compound	symmetry	system	method	result	experimental value
MgTi2S4	P3m1	-	vdW-DF-cx	atomic volume 17.4 Å3/atom	-
defect chalcopyrite CdAl2S4	I-4	start: r²SCAN	GW (G₀W₀@r²SCAN)	calculated bandgap energy 4.60 eV	band gap 4.2 eV (tetragonal, approximate)
CuAlS2	Pmc21	-	the study of doping limits (r²SCAN, against HSE06's band edges)	E_pin(p-type) − E_VBM -0.34 eV; n-type doping limit (E_CBM − EF) 1.40 eV	-
tetragonal MgSr2O2Cl2	I4/mmm	-	r2SCAN meta-GGA	theoretical density 3.99 g/cc; E_hull (compound itself excluded from the hull) 32 meV/atom; atomization energy per atom 4.86 eV per atom	-
half-Heusler BiPdLu	F-43m	-	r²SCAN+rVV10	atomic volume 23.7 Å3/atom	-
tetragonal InHgPt2	P4/mmm	-	DFT (PBE)	atomic volume 18.1 Å3/atom	-
LiPr2Ni2	P4/mbm	(100) surface, no spin	r2SCAN meta-GGA	surface energy 0.95 J m⁻²	-
trigonal LiNaB2C2	P-3m1	-	r2SCAN meta-GGA	net magnetization 0.00 Bohr magnetons per atom	-